## interstitial H in amorphous InGaZnO4 of low density (5.53 g/cm³), mean over samples
HSE06 (relaxed in HSE06) results
remark: a learned potential made the glass; not checked against measurements; the RPA puts such levels lower in energy
thermodynamic transition level (+1/-1) below E_C (most favorable site per charge state, only hydride configurations at q = -1): -0.69 eV